Calculated properties

compound, system, theory, remark, E_vac − EF [eV]
Ge3S2Te3Se, "ultrathin sheet, in the Sn3S2Te3Se lattice", DFT (LDA), doubtful, 5.59
NbTiS4, ultrathin sheet, DFT-PBE, -, 6.13
SnZnSeTe, ultrathin sheet, rev-vdW-DF2, doubtful, 4.99
TiSe2, ultrathin sheet, AM05, -, 5.36
Nb2Mo2S5Se3, ultrathin sheet, r2SCAN+rVV10, -, 5.96
LuLaTe6, "ultrathin sheet, -0.75% equibiaxial in-plane strain", DFT-PBEsol, doubtful, 4.95
NbWS4, "ultrathin sheet, +4% equibiaxial in-plane strain", DFT (LDA), -, 6.28
TiReS4, "ultrathin sheet, -0.75% equibiaxial in-plane strain", PBEsol+SOC, -, 5.79